Computed values

According to r²SCAN+rVV10, the reaction Ge-S + HBr → Ge-Br + H-S of one molecule with one Ge-S bond in GeS2 in the amorphous state (before reaction, molecule adjacent to a single bond of length 2.35 Å selected for low TS energy, target Ge bound to 2 S, departing S bound to 2 Ge with a bond angle of 83°) (remark: a learned potential made the glass) has a d(Ge–S) between the attacked and leaving atoms of 2.36 Å, a distance from the molecule-derived Br to the attacked Ge site of 2.80 Å, a separation between the incoming molecule's Br and the transferred H of 1.49 Å and a leaving S–transferred H separation of 3.06 Å.